We ran r2SCAN on In2Pt9Ti (space group P4/mmm, tetragonal) and found that its modulus of rigidity (G) is 80.9 GPa, its elastic modulus (E) is 217 GPa, its transverse contraction ratio is 0.34, its ρ is 17.8 g/cm³, its bulk modulus is 229 GPa and its AU is 0.22.
When BiIn2AlSe6 (space group C2/c) is calculated with r2SCAN+rVV10, the K0 is 16 GPa.
We ran r2SCAN on CuFeMnTe4 (space group P4_122, tetragonal) and found that its average partial charge on copper by Bader partitioning is 0.21 e, its average partial charge on manganese by Bader partitioning is 0.91 e, its average partial charge on iron by Bader partitioning is 0.64 e and its average partial charge on tellurium by Bader partitioning is -0.44 e.
When PuAgSn (space group P63/mmc) is calculated with r2SCAN, the ε″ (interband, 0.5 eV) is 49, the ε″ (interband, 0.75 eV) is 31, the ε″ (interband, 1 eV) is 23, the ε″ (interband, 1.25 eV) is 18, the ε″ (interband, 1.5 eV) is 20 and the ε″ (interband, 2 eV) is 19.